DFT results

| Formula | Space group | Functional | ΔEf [eV/atom] |
|---|---|---|---|
| trigonal Al3RhRu2 | P-3m1, no. 164 | GGA-PBEsol | -0.81 |